r²SCAN predicts that MnGa2PoO8 (Cmmm) has a m_e* along a of 0.35 m_0, a c-axis electron effective mass of 0.40 m_0 and an effective mass of electrons along the crystallographic b axis of 0.40 m_0. r²SCAN+rVV10 gives triclinic C16H13N3O4S2 (P-1) a calculated VBM–CBM gap of 2.87 eV. r²SCAN+U gives wilhelmkleinite (ZnFe2(AsO4)2(OH)2) an average QTAIM charge of Zn of 1.42 e, an average QTAIM charge of Fe of 2.01 e, an average QTAIM charge of H of 0.62 e, an average QTAIM charge of As of 2.88 e and an average QTAIM charge of O of -1.24 e. r²SCAN+U gives monoclinic SrAg2NiF6 (P21/c) a nearest-neighbour Ni–F distance of 1.99 Å, a nearest-neighbour Sr–F distance of 2.38 Å and a nearest-neighbour Ag–F distance of 2.40 Å. r²SCAN predicts that hexagonal Ti6Al2Ge (P-62m) has an elastic stiffness constant C11 of 207 GPa, an elastic stiffness constant C12 of 83.2 GPa, an elastic stiffness constant C13 of 93.2 GPa, an elastic stiffness constant C33 of 147 GPa and an elastic stiffness constant C44 of 87.8 GPa. r²SCAN gives orthorhombic Ni4Cu3Sn (Pmma) a lightness (L*) of 80, an a* coordinate in CIELAB color space of 1, a yellowness (b*) of 6 and a chroma (C*_ab) of 7. r²SCAN+rVV10 predicts that rhombohedral TlPuBr6 (R-3) has a 4p orbital population per Br atom (occupied states) of 5.1 and a Br 4p-band center vs. VBM (occupied states) of -1.31 eV. r²SCAN predicts that Heusler Ir2MnAl (Fm-3m) (remark: metallic, and in good metals electrons carry most of the heat) has a K/G of 2.14, a longitudinal sound velocity of 5.22 km/s, a transverse acoustic velocity of 2.80 km/s, an average speed of sound of 3.13 km/s, a Debye characteristic temperature of 389 K and a minimum phonon thermal conductivity of 1.1 W/m·K. r²SCAN+U gives monoclinic CuSn(PO4)2 (P21/m) a nearest-neighbour P–O distance of 1.50 Å, a nearest-neighbour Cu–O distance of 1.89 Å and a nearest-neighbour Sn–O distance of 2.01 Å. HSE gives monoclinic Li3NdHo2Se6 (C2/m) (remark: 4f levels left out) a calculated VBM–CBM gap of 2.29 eV. r²SCAN predicts that rhombohedral SrMg2In4Al (R-3m) has a bare Drude plasma energy of 5.64 eV, a minimum Drude plasma frequency over polarization directions of 2.98 eV, a lowest bulk plasmon energy of 11.18 eV, a negative of the ratio of the real to the imaginary part of the permittivity at 633 nm of 0.77, a solar absorptance α_s (opaque) of 22 % and a VLT (10 nm film) of 16 %. r²SCAN predicts that Rb2NaAl3F12 (P21/m) has an electron effective mass for density of states calculations of 0.54 m_0, an effective density of states in the conduction band at 300 K of 9.9e+18 per cm³, a ΔE to next CB of 1.46 eV, a hole effective mass of 29 m_0, a hole DOS effective mass of 22 m_0 and an effective density of states at the valence band edge at 300 K of 2.6e+21 per cm³. HSE predicts that Sr2CuPtO6 (R-3) has a calculated VBM–CBM gap of 0.00 eV. r²SCAN predicts that monoclinic Y5MgSe6 (C2/m) has an interband part of Im ε(ω) at a photon energy of 3 eV of 1.2 and an interband part of Im ε(ω) at a photon energy of 5 eV of 6.3. r²SCAN predicts that Sc5HfC4 (C2/m) has a g(E_F) of 0.19 per eV per atom. r²SCAN predicts that hexagonal BaIn2Sn3 (P6/mmm) has a Re ε_r at 633 nm wavelength of -21 and an absorptive part ε_2 of the complex permittivity for 633 nm light of 19.